{"formula": "interstitial H near the interface of amorphous Al2O3 on amorphous SiO2", "case": "2.5 Å into the amorphous Al2O3 from interface 2, bonded to 1 O at charge +1, bonded to 2 Al at charge -1", "xc": "HISS", "remark": "one site in one model; a metastable level in HSE06; its depth differs with its charge; the same calculation in HSE06 missed its lab check", "+1/0 CTL referenced to the VBM of amorphous Al2O3 [eV]": 5.98}